Q: What does PBEsol on r2SCAN+rVV10 geometries give for a free-standing Hf$_{0.5}$Zr$_{0.5}$O$_2$ slab (parent phase: monoclinic P21/c, orientation: (010), cation layers: 8) (layered order with Hf and Zr each on every other plane, no surface passivation) (remark: not checked against measurements)?
A: The surface energy (mean of both faces) is 1.42 J/m2, the relative energy with the bulk monoclinic (P21/c) phase set to zero is 293.2 meV per cation and the abs(E$_{vac}$(top face) − E$_{vac}$(bottom face)) is 0.02 eV.

Q: What does RPBE on rescaled PBEsol geometries give for the (6 5 -1) surface of NiAl (Pm-3m) (unreconstructed, vicinal to (110)) (remark: not checked against measurements)?
A: The surface energy is 1.56 J/m2.

Task: estimate the rev-vdW-DF2 result for a (310)-oriented surface of cubic CoSi (P2$_1$3, no. 198) (outer planes as cut: Si/Co/Si/Co at depths of 0.0/0.1/0.4/0.6 Å) (remark: not checked against measurements).
Answer: surface energy 2.61 J/m2

Q: What does rev-vdW-DF2 give for the (10-12) surface of WAl5 (P6322) (outer planes as cut: AlW/Al2/AlW/Al2 at depths of 0.0/0.5/1.0/1.5 Å) (remark: not checked against measurements)?
A: The surface energy (at mid-range chemical potentials) is 2.33 J/m2, the surface energy (Al-poor limit) is 2.27 J/m2 and the surface energy (Al-rich limit) is 2.38 J/m2.

Task: estimate the r2SCAN+rVV10 result for a free-standing HfO$_2$ slab (parent phase: monoclinic P21/c, orientation: ($\bar{1}$01), cation layers: 8) (+1.5% in-plane biaxial strain, unpassivated) (remark: not checked against measurements).
Answer: surface energy (mean of both faces, relative to the equally strained crystal) 1.76 J/m2, total energy referenced to the zero-strain bulk monoclinic phase (space group P21/c) 508.8 meV per cation, E$_{bulk}$(parent crystal, same strain) − E$_{bulk}$(monoclinic P21/c, unstrained) 18.9 meV per cation and abs(E$_{vac}$(top face) − E$_{vac}$(bottom face)) 0.00 eV

Q: What does r2SCAN on r2SCAN+rVV10 geometries give for the 6-cation-layer free-standing (10$\bar{1}$0) slab of hexagonal wurtzite ZnO (P63mc) ((2×1) cell, 2 NH$_3$(ads)/34 Å² on each side) (remark: not checked against measurements)?
A: The surface energy (mean of both faces, relative to the crystal and free NH3 at 0 K) is 0.13 J/m2, the 0 K formation energy E$_{form}$ relative to wurtzite bulk (P63mc) and NH$_3$(g) is 21.9 meV per cation and the binding energy per adsorbed NH$_3$ relative to the pristine film (negative for favorable binding) is -1.040 eV.

Task: estimate the RPBE//rev-vdW-DF2 result for a (201)-oriented surface of monoclinic CuAl (C2/m, no. 12) (outer planes as cut: AlCu/Al/Cu2/Cu at depths of 0.0/0.1/0.7/0.8 Å, axes: 12.1 × 4.1 × 6.9 Å) (remark: not checked against measurements).
Answer: surface energy (at mid-range chemical potentials) 1.13 J/m2

Task: estimate the PBEsol on r2SCAN+rVV10 geometries result for a slab model of the orthorhombic Pca21 ZrO$_2$ (101) surface (free-standing, 8 cation layers) (37 Å² surface cell with 1 N on the positive face and 1 F on the negative, each in place of one O, polar along [001]) (remark: not checked against measurements).
Answer: surface energy (mean of both faces, relative to the crystal and free HF and NH3 and H2O at 0 K) 1.67 J/m2, energy relative to the bulk monoclinic (P21/c) phase and free HF and NH3 and H2O at 0 K 535.1 meV per cation, relative energy of the parent bulk polymorph, referenced to bulk monoclinic P21/c 52.3 meV per cation, energy change from the bare film (per pair of charges put on the faces, taking up HF and NH3 and giving off H2O, negative if favorable) -0.531 eV and electron potential energy in vacuum outside the positive polar surface minus that outside the negative one -0.92 eV

Task: estimate the RPBE//rev-vdW-DF2 result for a (110)-oriented surface of tetragonal Mo$_5$Si$_3$ (I4/mcm, no. 140) (outer planes as cut: Mo2/Si/Mo2/Mo2Si2 at depths of 0.0/0.1/1.0/2.4 Å, axes: 9.7 × 9.7 × 4.9 Å) (remark: not checked against measurements).
Answer: surface energy (at mid-range chemical potentials) 2.53 J/m2

Task: estimate the rev-vdW-DF2 result for a (111)-oriented surface of orthorhombic NiSi (Pnma, no. 62) (outer planes as cut: Ni/Si/Ni/Ni at depths of 0.0/0.2/1.0/1.2 Å, axes: 5.2 × 3.4 × 5.6 Å) (remark: not checked against measurements; the surface reconstructs far from this termination).
Answer: surface energy (at mid-range chemical potentials) 2.54 J/m2, surface energy (Si-poor limit) 2.46 J/m2 and surface energy (Si-rich limit) 2.61 J/m2

Q: What does r2SCAN+rVV10 on rescaled PBEsol geometries give for the (112) surface of NiSi2 (fluorite structure, unreconstructed, terrace ending in a whole Si-Ni-Si layer, vicinal to (111), lowest-energy edge termination in PBEsol at midway chemical potentials, whose least coordinated atom is Si with 5 neighbours, stoichiometric) (remark: not checked against measurements)?
A: The surface energy is 1.64 J/m2.

Task: estimate the r2SCAN+rVV10//rev-vdW-DF2 result for a (103)-oriented surface of tetragonal Al$_3$Ta (I4/mmm, no. 139) (outer planes as cut: Al/Ta/Al/Al at depths of 0.0/0.6/1.1/1.7 Å, axes: 3.8 × 3.8 × 8.6 Å) (remark: not checked against measurements).
Answer: surface energy (at mid-range chemical potentials) 3.00 J/m2